Calculations on tetragonal Ti8Fe3Ni [P422] with PET-OMat-S (machine-learned potential) yield a second-order elastic constant C44 of 21.22 GPa and a Poisson's ratio νH in the Hill approximation of 0.453. Calculations on rhombohedral LiRhSe2 [R3m] with PET-MAD-S 1.6+D3(BJ) (machine-learned potential) yield a second-order elastic constant C44 of 1.60 GPa and a Poisson's ratio νH in the Hill approximation of 0.399. Calculations on trigonal YMgRh2Ge2 [P-3m1] with PET-OMat-S (machine-learned potential) yield a second-order elastic constant C44 of 53.51 GPa, a Poisson's ratio νH in the Hill approximation of 0.282, a polycrystalline longitudinal elastic wave velocity vl of 5.009 km s⁻¹, a transverse sound velocity vt of the polycrystalline aggregate of 2.760 km s⁻¹ and a Debye temperature (elastic) of 351.1 K. Calculations on tetragonal HfZrMoRh [P4mm] with PET-OMat-S (machine-learned potential) yield a second-order elastic constant C44 of 42.11 GPa, a Poisson's ratio νH in the Hill approximation of 0.358, a polycrystalline longitudinal elastic wave velocity vl of 4.581 km s⁻¹, a transverse sound velocity vt of the polycrystalline aggregate of 2.154 km s⁻¹ and a Debye temperature (elastic) of 275.4 K. With PET-OMat-S (machine-learned potential), we obtain for tetragonal GaAl2As2Sb [I-4m2] a second-order elastic constant C44 of 42.60 GPa, a Poisson's ratio νH in the Hill approximation of 0.254, a Vickers hardness predicted by an empirical model of 5.076 GPa, a polycrystalline longitudinal elastic wave velocity vl of 4.898 km s⁻¹, a transverse sound velocity vt of the polycrystalline aggregate of 2.815 km s⁻¹ and a Debye temperature (elastic) of 315.0 K. Calculations on rhombohedral CdZn6S7 [R3m] with PET-OMAD-S (machine-learned potential) yield a second-order elastic constant C44 of 25.91 GPa, a Poisson's ratio νH in the Hill approximation of 0.318, a polycrystalline longitudinal elastic wave velocity vl of 5.107 km s⁻¹, a transverse sound velocity vt of the polycrystalline aggregate of 2.641 km s⁻¹ and a Debye temperature (elastic) of 324.5 K. With MACE-MPA-0 (machine-learned potential), we obtain for tetragonal Sr2CdO2ClBr [I4mm] a second-order elastic constant C44 of 12.90 GPa, a Poisson's ratio νH in the Hill approximation of 0.297, a polycrystalline longitudinal elastic wave velocity vl of 4.005 km s⁻¹, a transverse sound velocity vt of the polycrystalline aggregate of 2.153 km s⁻¹ and a Debye temperature (elastic) of 257.2 K. With GFN1-xTB (tight binding), we obtain for rhombohedral InAl4P5 [R3m] a second-order elastic constant C44 of 29.19 GPa, a Poisson's ratio νH in the Hill approximation of 0.292, a Vickers hardness predicted by an empirical model of 5.036 GPa, a polycrystalline longitudinal elastic wave velocity vl of 6.383 km s⁻¹, a transverse sound velocity vt of the polycrystalline aggregate of 3.458 km s⁻¹ and a Debye temperature (elastic) of 407.0 K.